DFT results

SnMoS<sub>3</sub>Se [P3m1]; vdW-DF; volume per atom: 23.7 Å³/atom